{"formula": "Mg₃Cu₂In", "sg": "No. 123", "xc": "TM", "volume per atom [A^3/atom]": 17.2}
{"formula": "Rb5AgO2Te", "sg": "P4/mmm", "xc": "r2SCAN", "remark": "without LO-TO splitting", "ω_max(Γ) [cm^-1]": 522}
{"formula": "Hf₂NbRh₆Zn₃", "sg": "No. 71", "xc": "HSE06", "volume per atom [A^3/atom]": 14.9}
{"formula": "TaTiCo₄Al₄", "sg": "No. 65", "xc": "rev-vdW-DF2", "remark": "doubtful: it includes the strain energy of another functional's geometry", "E_f [eV atom⁻¹]": -0.30}
{"formula": "GaAlS2Se", "sg": "Cm", "case": "+1% biaxial strain in the (100) plane", "xc": "SG4", "lowest zone-center optical phonon frequency (negative if imaginary) [cm^-1]": 81.71, "average electronic part of the relative permittivity": 6.039, "isotropically averaged refractive index n(λ → ∞)": 2.458}
{"formula": "Rb3PSe4", "sg": "I-43m", "case": "on the lattice of Rb3SbSe4", "xc": "BEEF-vdW", "computed smallest direct gap [eV]": 1.999}
{"formula": "In₅NP₂As₂", "sg": "No. 160", "case": "-1.6% biaxial strain in the (0001) plane", "xc": "GFN1-xTB (tight binding)", "remark": "without LO-TO splitting", "ω_max(Γ) [cm^-1]": 445}
{"formula": "Nb₆Cr", "sg": "No. 12", "case": "-0.5% uniaxial strain along [100]", "xc": "PBEsol", "near-Fermi-level density of states (DOS, window half-width ≈ 0.2 eV) [states/eV per atom]": 1.255, "energy relative to the unstrained structure [meV atom⁻¹]": 0.011, "stress along the uniaxial loading direction (positive for tension) [GPa]": -0.435}